DFT results

Crystal & Case & Functional & Remark & net areal charge of the F from Bader (QTAIM) partitioning [e/nm²] \\
\hline
the bcc W(110) / 3.5 F atoms per nm² / bcc W(110) junction & listed from the bottom up, close-packed rows parallel & DFT-r2SCAN & an idealized interface & -2.8 \\
junction of two C40-phase TaSi$_{2}$(0001) electrodes separated by a layer of F with an areal density of 6.7 atoms nm⁻² & listed from the bottom up, close-packed rows parallel & DFT-r2SCAN & an idealized interface & -6.0 \\